First-principles data

When KCsS [P63/mmc] is calculated with LDA, the formation energy is -1.19 eV per atom.

We ran MS-PBEl on LaIrPt [Imma] and found that its formation energy is -0.89 eV per atom.

When TiCuZnAl [F-43m] is calculated with SevenNet-l3i5 (machine-learned potential), the formation energy is -0.23 eV per atom.

When Mg4ZnS5 [I4/m] is calculated with r2SCAN+D3(BJ), the formation energy is -1.57 eV per atom.

We ran LDA on Au3VSSe3 [R3m] and found that its formation energy is -0.10 eV per atom.

When C4SiGe5 [Cm] is calculated with PET-OMat-S (machine-learned potential), the formation energy is 0.55 eV per atom.

We ran PET-OMat-S (machine-learned potential) on MnCoNi4 [Pmm2] and found that its formation energy is -0.02 eV per atom.

We ran HSE06 on Ba3GeO [Imma] and found that its formation energy is -1.38 eV per atom.

We ran SOGGA on BaCoIn3 [Pm-3m] and found that its formation energy is -0.28 eV per atom.

We ran r2SCAN on Mo2Ru2CoIrSi6 [Fmm2] and found that its formation energy is -0.32 eV per atom.

We ran r2SCAN on RhPt2Ge2 [P-3m1] and found that its formation energy is -0.30 eV per atom.

When AlPt2In [Pmm2] is calculated with BLYP, the formation energy is -0.75 eV per atom.

When Ag4CuAu3P4 [I-42m] is calculated with MACE-MPA-0 (machine-learned potential), the formation energy is 0.20 eV per atom.

When Sc2Zn [I4/mmm] is calculated with r2SCAN, the formation energy is -0.25 eV per atom.

We ran PBEsol+D3(BJ) on CsCaN3O6 [R3] and found that its formation energy is -1.20 eV per atom.

We ran PET-OMat-S (machine-learned potential) on Cr2WRh9 [P-3m1] and found that its formation energy is -0.16 eV per atom.

When stannite Cu2CdGeTe4 is calculated with MS0, the formation energy is -0.18 eV per atom.

We ran WC on Fe2Pd [Cmmm] (remark: doubtful: it includes the strain energy of another functional's geometry) and found that its formation energy is 0.04 eV per atom.

When Ga2PSb [I-42d] is calculated with SCAN (remark: doubtful: it includes the strain energy of another functional's geometry), the formation energy is -0.27 eV per atom.

We ran GAM on HgZnSe2 [I-42d] and found that its formation energy is -0.30 eV per atom.

We ran PBEsol on Ta2TiNb3 [R-3m] and found that its formation energy is 0.12 eV per atom.

When Na3LiSr2Se4 [Cm] is calculated with HSE06, the formation energy is -1.61 eV per atom.

When Pb3MgSnS5 [R3m] is calculated with PET-OMat-S (machine-learned potential), the formation energy is -0.67 eV per atom.

When Cd2MnTe3 [P63mc] is calculated with r2SCAN (remark: not the ground state), the formation energy is -0.56 eV per atom.

When AgAlGeS4 [I-4] is calculated with PET-OMAD-S (machine-learned potential), the formation energy is -0.58 eV per atom.

We ran r2SCAN+D3(BJ) on InGaBi2S2 [Cm] and found that its formation energy is -0.46 eV per atom.

When Au4Mg3In5 [P-43m] is calculated with rev-vdW-DF2, the formation energy is -0.34 eV per atom.

We ran AM05 on Cd3Al3Sb3SO2 [Cm] (remark: doubtful: it includes the strain energy of another functional's geometry) and found that its formation energy is -0.54 eV per atom.

When HfTi3C2N2 [Pmmm] is calculated with r2SCAN, the formation energy is -1.50 eV per atom.

When ZrNi2P2 [P-3m1] is calculated with SCAN+rVV10, the formation energy is -0.99 eV per atom.

We ran MS2 on SrNbNO2 [Ima2] (remark: doubtful: it includes the strain energy of another functional's geometry) and found that its formation energy is -2.32 eV per atom.

When K2CuAs [Cmcm] is calculated with PBEsol, the formation energy is -0.32 eV per atom.